First-principles data

Calculations on Rb₂HgF₅ (P4/mmm) (cell parameters taken from Cs₂HgF₅) with r2SCAN yield an average nearest-neighbor distance of 2.399 Å and an average Rb-site bond length (10 nearest neighbors) of 3.215 Å.

With HSE06, we obtain for stannite-type CuMn₂InSe₄ (I-42m) (-2.25% biaxial strain in (001), no Poisson relaxation) an average nearest-neighbor distance of 2.463 Å, a minimum distance from Mn to its nearest neighbors of 2.518 Å and a maximum distance from Mn to its first-shell neighbors of 2.518 Å.

Calculations on Hf₂PtSe₆ (P-3m1) (cell parameters taken from Hf₂PtS₆) with r2SCAN+D3(BJ) yield an average nearest-neighbor distance of 2.572 Å and an average Se-site bond length (3 nearest neighbors) of 2.573 Å.

With HSE06, we obtain for Tl₂HgSiSe₄ (I-42m) (+2.4% [110]/[001] shear strain) an average nearest-neighbor distance of 2.610 Å, a minimum distance from Tl to its nearest neighbors of 3.357 Å and a maximum distance from Tl to its first-shell neighbors of 4.099 Å.

Calculations on Cs2SrPb2Se4 (C2/m) (-1.5% biaxial strain in the (001) plane, other dimensions held) with r2SCAN yield an average nearest-neighbor distance of 2.980 Å, a minimum distance from Cs to its nearest neighbors of 3.562 Å and a maximum distance from Cs to its first-shell neighbors of 4.504 Å.

With r2SCAN, we obtain for MoPt₃Al₂ (P4/mmm) (cell parameters taken from MoRu₃Al₂) an average nearest-neighbor distance of 2.566 Å and an average Pt-site bond length (8 nearest neighbors) of 2.618 Å.

With HSE06, we obtain for BaCO₃ (R3m) (+1% biaxial strain in (0001), no Poisson relaxation) an average nearest-neighbor distance of 1.579 Å, a minimum distance from Ba to its nearest neighbors of 2.743 Å and a maximum distance from Ba to its first-shell neighbors of 2.903 Å.

With r2SCAN, we obtain for B2 NiAl (uniaxially strained by +2% along [110], zero transverse strain) an average nearest-neighbor distance of 2.479 Å, a minimum distance from Al to its nearest neighbors of 2.479 Å and a maximum distance from Al to its first-shell neighbors of 2.512 Å.

With r2SCAN, we obtain for GaAlN₂ (P4/nmm) (+1.6% biaxial strain in (001), no Poisson relaxation) an average nearest-neighbor distance of 2.032 Å, a minimum distance from N to its nearest neighbors of 1.995 Å and a maximum distance from N to its first-shell neighbors of 2.157 Å.

With r2SCAN, we obtain for Au₃Hg₂In₃Te₈ (P-4) (cell parameters taken from Ag₃Hg₂In₃Te₈) an average nearest-neighbor distance of 2.787 Å and an average Au-site bond length (4 nearest neighbors) of 2.757 Å.

With r2SCAN, we obtain for ZrRu₂Si (Fm-3m) (cell parameters taken from TiRu₂Si) an average nearest-neighbor distance of 2.584 Å and an average Zr-site bond length (8 nearest neighbors) of 2.584 Å.

With r2SCAN+D3(BJ), we obtain for Sn₂ZrSe₆ (R-3) (-3.6% biaxial strain in (0001), no Poisson relaxation) an average nearest-neighbor distance of 2.678 Å, a minimum distance from Se to its nearest neighbors of 2.677 Å and a maximum distance from Se to its first-shell neighbors of 2.686 Å.

Calculations on SrAgF₄ (I4/mcm) (cell parameters taken from CaAgF₄) with r2SCAN yield an average nearest-neighbor distance of 2.123 Å and an average Sr-site bond length (8 nearest neighbors) of 2.397 Å.

Calculations on HfZr₄S₃Se₇ (P3m1) (uniaxially strained by +3% along [11-20], zero transverse strain) with r2SCAN+D3(BJ) yield an average nearest-neighbor distance of 2.632 Å, a minimum distance from Hf to its nearest neighbors of 2.663 Å and a maximum distance from Hf to its first-shell neighbors of 2.688 Å.

Calculations on CsBeBrCl₂ (Cc) (uniaxially strained by +2.4% along [100], zero transverse strain) with r2SCAN yield an average nearest-neighbor distance of 2.351 Å, a minimum distance from Cs to its nearest neighbors of 3.556 Å and a maximum distance from Cs to its first-shell neighbors of 3.685 Å.

With r2SCAN, we obtain for HfW4VN6 (P3m1) (on the lattice of HfTi4VN6) an average nearest-neighbor distance of 2.105 Å and an average W-site bond length (6 nearest neighbors) of 2.148 Å.